First-principles data

crystal  space group  method  volume [Å³ per atom]
hexagonal WTi2Se6  #187  r²SCAN+rVV10  22.3